CGeO₄ (I4̄, tetragonal) | optB88-vdW | shear modulus (Hill average) 36.38 GPa | Young's modulus (Hill average) 91.93 GPa | elastic constant C11 116.4 GPa | elastic constant C12 11.13 GPa | elastic constant C13 59.64 GPa | elastic constant C33 102.7 GPa
O₈P₂SrTi (C2/c, monoclinic) | DFT (PBEsol) | calculated smallest direct gap 2.883 eV
PbZnSe2 (I-42d) | r2SCAN meta-GGA (remark: doubtful) | electron effective mass 0.42 m_e
As₄B₃In (Cm, monoclinic) | DFT (PBEsol) | density of states within about 0.2 eV of the Fermi level 0.217 states/eV per atom